Computed values

Nb<sub>2</sub>W<sub>5</sub> (R-3m, rhombohedral) | PET-OMAD-S (machine-learned potential) | bulk modulus 250 GPa
NaAgPtH<sub>6</sub> (P312, trigonal) | SevenNet-0 (machine-learned potential) | energy of formation -0.17 eV per atom
Ni<sub>4</sub>Zn<sub>3</sub>Al (I4/mmm, tetragonal) | r2SCAN | lowest optical phonon at the zone centre (negative if imaginary) 163.7 cm⁻¹
ZnCd4In2S8 (I-4m2) | r2SCAN | mean electron mass 0.18 electron masses
Zr3S3SeTe2 (Cm), +3% biaxial strain in the (001) plane | r2SCAN+D3(BJ) | lowest optical phonon at the zone centre (negative if imaginary) 41.71 cm⁻¹
Pb5SSe3Te (R3m) | SevenNet-l3i5 (machine-learned potential) | volume 30.5 Å³ per atom
ordered Ge<sub>0.8</sub>Sn<sub>0.2</sub> (C2/m, monoclinic) | r2SCAN+rVV10 | computed band gap 0.00 eV
GdMoN<sub>3</sub> (Cmcm, orthorhombic) | PBEsol | mean electron mass 0.78 electron masses
K2ScBiTe4 (P2/m) | PET-MAD-S 1.6 (machine-learned potential) | bulk modulus 29 GPa
SrZnTeO<sub>5</sub> (C2/c, monoclinic) | HSE06 | lattice constant a 6.872 Å | lattice constant b 9.398 Å | lattice constant c 7.451 Å | density 5.469 g/cm³ | mean distance to the nearest neighbour 1.990 Å | β of the conventional cell 114.5 °
Ti2NbCu (Fm-3m) | PBEsol | bulk modulus 146 GPa
Mg<sub>3</sub>S<sub>2</sub>Se (R3m, rhombohedral) | MVS | computed smallest direct gap 4.057 eV
ScGe (Cmcm, orthorhombic) | r2SCAN | volume 19.1 Å³ per atom
Al<sub>3</sub>GaP<sub>2</sub>As<sub>2</sub> (Pmm2, orthorhombic) | PET-OMAD-S (machine-learned potential) | volume 21.6 Å³ per atom
YHfZn<sub>4</sub> (P4/mmm, tetragonal) | PBEsol | computed band gap 0.00 eV
MgScY (I4mm, tetragonal) | HSE06 | volume 26.8 Å³ per atom
Au<sub>2</sub>InAlSe<sub>4</sub> (I-4, tetragonal) | PBEsol | energy of formation -0.34 eV per atom
PdMn<sub>7</sub> (Fm-3m, cubic) | PBEsol (remark: without LO-TO splitting) | top optical phonon 340 cm⁻¹
Zn4Hg2Se2TeS3 (C2) | PBEsol | mean distance from the Zn site to its 4 nearest neighbours 2.437 Å
VPd (Pmma, orthorhombic), ε_[100] = -0.75%, uniaxial | r2SCAN | density of states within about 0.2 eV of the Fermi level 1.169 states/eV per atom | mean Fermi velocity 2.927 10⁵ m/s | energy relative to the unstrained cell 0.556 meV/atom | uniaxial stress, positive in tension -1.988 GPa
wurtzite AlSb (P63mc) | DD-r2SCANH | computed smallest direct gap 1.736 eV [lab value: AlSb (cubic): smallest direct gap = 2.3 eV (4.2 K, at the Γ point)]
ZrO<sub>2</sub> (P4<sub>2</sub>/nmc, tetragonal), at p = 15 GPa | PBEsol | bulk modulus 266 GPa [lab value: ZrO2 (phase not stated) at ambient pressure: bulk modulus = 212 GPa]
ZnAlAsS (R3m, rhombohedral), +3% (10-10) biaxial strain | HSEsol | computed band gap 1.72 eV
Pb4CdSTe4 (R-3m) | r2SCAN | volume 31.7 Å³ per atom
Nb<sub>2</sub>Mo<sub>3</sub> (C2/m, monoclinic) | PET-OMat-S (machine-learned potential) (remark: without LO-TO splitting) | top optical phonon 239 cm⁻¹
AlTlBi2 (I-42d) | PBEsol (remark: without LO-TO splitting) | top optical phonon 273 cm⁻¹
In<sub>2</sub>AlGaSe<sub>6</sub> (P1, triclinic), at p = 4 GPa | TM | computed band gap 1.32 eV
Ba2ZnO2ClBr (I4mm) | LDA | mean electron mass 0.34 electron masses
In<sub>6</sub>PAs<sub>4</sub>Sb (P3m1, trigonal) | r2SCAN | volume 29.1 Å³ per atom
BaMg<sub>2</sub>N<sub>2</sub> (P-3m1, trigonal), at p = 12 GPa | r2SCAN | volume 14.1 Å³ per atom
MoCo (P4/mmm), +2% biaxial strain in the (001) plane, other dimensions held | HSE06 (remark: without LO-TO splitting) | top optical phonon 231 cm⁻¹
La3In2Ga (P-3m1), -0.75% uniaxial strain along [11-20] | r2SCAN | mean transverse strain 0.240 %